Within DFT-r2SCAN, Ti2Ir (space group No. 63) is found to have a volume of 15 Å³ per atom. turquoise (CuAl6(PO4)4(OH)8·4H2O) was studied in r²SCAN+U, where its volume equals 8 Å³ per atom. Within r²SCAN+U, Rb4AcNp3O12 (space group No. 12) is found to have a volume of 17 Å³ per atom. Ba3Mn2PuO9 (space group No. 164) was studied in r²SCAN+U, where its volume equals 14 Å³ per atom. Heusler Ni2ZnGe was studied in DFT-r2SCAN, where its volume equals 12 Å³ per atom. Within DFT-r2SCAN, Ti5ZnAl2 (space group No. 139) is found to have a volume of 16 Å³ per atom. Within DFT-r2SCAN, Hf3Ir3GaGe2 (space group No. 189) is found to have a volume of 16 Å³ per atom. CuTiS2 (space group No. 160) was studied in DFT-r2SCAN, where its volume equals 16 Å³ per atom. Ti3NiPd2 (space group No. 65) was studied in DFT-r2SCAN, where its volume equals 15 Å³ per atom. Within r²SCAN+U, NaCe2Br6 (space group No. 162) is found to have a volume of 36 Å³ per atom. Within DFT-r2SCAN, MgNbGe (space group P4/nmm) is found to have a volume of 19 Å³ per atom. NaZrVO5 (space group No. 15) was studied in DFT-r2SCAN, where its volume equals 14 Å³ per atom.